Computed values

[DFT (PBEsol)] Hf₄N₃(100) [I4/mmm], 6.8 Å slab (remark: doubtful: it includes the strain energy of another functional's geometry): specific surface energy = 1.93 J m⁻²
[DFT (PBE)] ilmenite nickel titanate [R3̄], neutral Ni self-interstitial (Niᵢ), supercell of 40 atoms (remark: doubtful): net spin magnetic moment per cell = 16 μ_B
[r2SCAN meta-GGA] MgCdIn4O8 [F-43m], neutral Mg-on-In antisite, 28-atom cell, from the pure elements (remark: doubtful: it includes the strain energy of another functional's geometry): E_f = -0.04 eV
[r2SCAN meta-GGA] FeMnKAs₂ [Cmme]: magnetic moment per atom = 0.78 Bohr magnetons per atom
[DFT (PBE)] Ti₂CN(112̄0) [R3̄m], 7.6 Å slab: work function = 3.64 eV
[r2SCAN meta-GGA] In3NAsSb [P3m1], (11-20) surface, 8.3 Å film: electron affinity (EA) = 4.53 eV
[SCAN] ordered Ge₀.₅Si₀.₅O₂(100) [P4̄2₁m], 8.6 Å slab: electron affinity (EA) = 5.30 eV
[r2SCAN meta-GGA] NaCl-type calcium selenide(001), 5.9 Å slab: valence band maximum below the vacuum level = 5.13 eV